formula	symmetry	theory	remark	bulk modulus [GPa]
La5LiSi4	#38	MACE-MPA-0 (machine-learned potential)	-	52
AlO3Ti	#161	SevenNet-0 (machine-learned potential)	-	194
NbO7Y3	#63	MACE-MPA-0+D3(BJ) (machine-learned potential)	-	166
CoCuSi2	Pmn21	PET-OMat-S (machine-learned potential)	doubtful: it relaxed to a cell whose proportions differ from the given one's by over 8%	140
I2LaO2Y	#74	PBE+D3(BJ)	-	34
GaSc2Te2Zr4	#38	PET-OMat-S (machine-learned potential)	-	96
Al5BN6	P-62m	r2SCAN+rVV10	-	110
ScInN2	R-3m	PBE	-	181
FePtNi2	P-6m2	EAM (force field)	-	162
BiCu2Sn	#187	PET-OMat-S (machine-learned potential)	-	73
O2STeZr2	#4	MACE-MPA-0 (machine-learned potential)	-	113
MgHfO3	C2/m	MACE-MPA-0 (machine-learned potential)	-	127